First-principles data

[harmonic transition-state theory on rev-vdW-DF2] reaction Rh(acac)(cod)* → Rh(CH3C(O)CHC(CH2)O)(cod)* + H* on Rh(211) precovered with 1.1 acac per nm², 1.78 nm² cell, acac: acetylacetonate, cod: 1,5-cyclooctadiene (remark: this method missed its lab check on clean surfaces' barriers; may be too fast, as any rise to the separated fragments isn't counted): base-10 logarithm of the forward reaction rate constant in s⁻¹ at 200 °C = 10.0, base-10 logarithm of the forward reaction rate constant in s⁻¹ at 300 °C = 10.4, base-10 logarithm of the forward reaction rate constant in s⁻¹ at 400 °C = 10.8, log10 of the reactive uptake coefficient at 300 °C, excluding site blocking by the layer = 0.0
[harmonic transition-state theory on rev-vdW-DF2] Ir(COD)(Cp)(ads) + O(ads) → Ir(cyclo[CCH2CH2CHCHCH2CH2CH])(Cp)(ads) + OH(ads) on Ir(211), cod: 1,5-cyclooctadiene (remark: this method missed its lab check on barriers; an adsorbate's ring lies on the surface, and has nearly left its metal; the barrier may be far too high, as the path may not begin at the reactant's lowest pose): log10 of the forward rate constant in s⁻¹ at 200 °C, per site at unit coverages = -11.0, log10 of the forward rate constant in s⁻¹ at 300 °C, per site at unit coverages = -6.8, log10 of the forward rate constant in s⁻¹ at 400 °C, per site at unit coverages = -3.9